We ran HSE06 on Mg3 Mo1 N4 (P2/c) and found that its theoretical E_gap is 1.89 eV.
We ran HSE06 on S53 W26 (P1) and found that its theoretical min. direct gap is 1.73 eV.